Q: What does HSE06 give for Rh5Pt (P4/mmm, No. 123)?
A: The near-Fermi-level density of states (DOS, window half-width ≈ 0.2 eV) is 0.934 states/eV per atom.

Task: estimate the SCAN result for RuIr (P4/mmm, No. 123).
Answer: volume per atom 13.5 A^3/atom

Task: estimate the r2SCAN+SOC result for Ta5NbC4 (P4/m, No. 83).
Answer: formation energy per atom -0.24 eV atom⁻¹

Task: estimate the PET-OMAD-S (machine-learned potential) result for Ge5C (P-6m2, No. 187).
Answer: volume per atom 18.9 A^3/atom